Compound, Space group, Case, Functional, Remark, Density of electronic states g(E) within roughly 0.4 eV on either side of the Fermi level [states/eV per atom]
A15 Nb3Sn, Pm-3n, "Na substituting for Sn, 25% Na", HSEsol, -, 0.873
ZrTiSe₄, No. 10, "chlorine substitutional on selenium (ClSe) (next to 1 Ti and 2 Zr), on 1 of 16 sublattice sites", HSE06+D3(BJ), -, 0.279
LaTa₆Sn₆, No. 191, -, HISS, -, 0.237
MgCdCu₃Si, No. 186, -, LAK, doubtful, 0.212
Co₂HfCSi, No. 63, "neutral hafnium antisite on the cobalt site (HfCo), 30 atoms per supercell", GGA-PBEsol, -, 0.621
CuSbSnS₄, No. 74, "mercury substitutional on antimony (HgSb), on 1 of 4 sublattice sites", HSE, -, 0.143
Ba₃Rh₇B₂, No. 12, "neutral barium vacancy (VBa) (20-fold site), 36 atoms per supercell", rev-vdW-DF2, -, 1.080
VTaNbC3, P3m1, -, r2SCAN+rVV10+SOC, -, 0.404